DFT results

Crystal  Space group  Case  Method  Result
orthorhombic AgCdGaTe<sub>3</sub>  No. 21  -  r2SCAN+rVV10  heat of formation -0.4 eV atom⁻¹
monoclinic NiMnV<sub>4</sub>O<sub>12</sub>  No. 5  (110)-oriented surface  r2SCAN+U  surface energy per unit area 0.4 J/m²
orthorhombic BiGaSe  No. 62  (001)-oriented surface  HSE06, as a correction to r2SCAN+rVV10  ionisation energy calculated with HSE06 5.14 eV; electron affinity χ of the lowest-energy surface calculated with HSE06 4.17 eV
monoclinic CaMg<sub>5</sub>O<sub>6</sub>  No. 12  -  G0W0 from r2SCAN  one-shot GW band gap 7.60 eV
zinc-blende BeTe  -  -  a search for surface states (r2SCAN)  theoretical extension of empty surface states into the gap from the conduction band edge 0.36 eV; theoretical energy by which filled surface states extend into the bandgap 0.00 eV; theoretical total extent of surface states into the band gap 0.36 eV
Ag8InGa7O16  C2/m  -  r2SCANh  average volume per atom 12 Å^3/atom
rhombohedral B<sub>13</sub>C<sub>2</sub>  No. 166  -  r2SCAN  magnetization M 0.0 μB/atom
cubic Mg<sub>6</sub>SiO<sub>8</sub>  No. 225  -  NEVPT2  E(³T_2) of Ni²⁺ 1.156 eV; ³T1(F) crystal-field transition energy of divalent nickel 1.96 eV; energy of the ³T_1(³P) absorption band of Ni²⁺ 3.51 eV